First-principles data

bare cubic TaN(100), distorted, surface Ta atom (bonded to 5 N, and to C of the adsorbate; 0.5 Å below the adsorbate-free surface's top heavy atom) beside reacted acetylacetone (enol) (split into C5H7O (on Ta) and OH (on Ta)), coverage 0.65 per nm² | r2SCAN ΔSCF on r2SCAN+rVV10 geometries (remark: its lab check passed, but had no case like this; the thin slab distorts; the surface is metastable, as it has a lower form; the slab is probably too thin, so it may be 0.4 eV off; other products may be lower) | core-level Ta 4f7/2 binding-energy shift (relative to the substrate's own line): -0.50 eV | initial-state part of the Ta 4f7/2 shift (relative to the substrate's own line): -0.68 eV | final-state (screening) part of the Ta 4f7/2 shift (relative to the substrate's own line): 0.18 eV